Computed values

Crystal, Symmetry, System, Method, Remark, Density of states within about 0.4 eV of the Fermi level [states/eV per atom]
Ti3NbO8, "P2/m, No. 10", +1% biaxial strain in the (010) plane, WC, doubtful, 0.308
As4SeS, P-3m1, -, vdW-DF, -, 0.428